compound	system	functional	remark	net growth per cycle (GPC) of Ru at 400 °C [atoms/nm²]	net growth per cycle (GPC) of Si at 400 °C [atoms/nm²]
thermal ALD of RuSi on Ru/Si-terminated CsCl-type RuSi(110) from Ru(Me-amd)2(CO)2, then SiH3CH3	doses: 10 Pa for 2 s then 100 Pa for 10 s, with 5 s purges, Me-amd: N,N'-dimethylacetamidinate	a mean-field microkinetic model on r2SCAN+rVV10//rev-vdW-DF2 (worse than guessing on published processes)	this model missed its lab check; growth from the precursor alone may be false; the model has no sink for the precursor's carbon, so any that stays limits growth; unlimited, CVD-like growth from an endless supply of gas, off the film's composition, with solid Si3N4 favoured	0.19	0.28